First-principles data

## AlN in P63mc, recoiling Al atom, wurtzite structure, bonded to 4 N, 192-atom cell at 0 K, kicked about 3° off the line of one of its bonds, away from that neighbour, 67° from pointing at a bonded neighbour, 72° from the c axis, on a line that passes 1.3 Å from the Al atom 4.2 Å ahead, one trajectory after a recoil of 29.7 eV
PBEsol on r²SCAN geometries results
remark: not checked against measurements
energy stored in the relaxed damage: 11.05 eV

## Si3N4, recoiling N atom, β-Si3N4 structure, on a threefold axis, bonded to 3 Si, 182-atom cell at 0 K, kicked about 3° off [-1010], 50° from pointing at a bonded neighbour, on a line that passes 1.3 Å from the Si atom 1.1 Å ahead
r²SCAN molecular dynamics results
remark: not checked against measurements
energy stored in the relaxed damage (after a recoil of 14.3 eV): 6.24 eV
energy stored in the relaxed damage (after a recoil of 20.6 eV): 8.98 eV
energy stored in the relaxed damage (after a recoil of 22.6 eV): 10.01 eV
energy stored in the relaxed damage (after a recoil of 24.8 eV): 9.68 eV

## Al₂O₃, O primary knock-on atom (PKA), corundum lattice, 190-atom box at 0 K, struck atom with 4 bonds to Al, knock-on direction tilted roughly 3° from [0001], 49° from heading straight at a bonded atom, O atom 4.3 Å ahead lying 0.3 Å off the initial line of flight
r²SCAN molecular dynamics results
remark: not checked against measurements
energy stored in the relaxed damage (after a recoil of 35.7 eV): 11.46 eV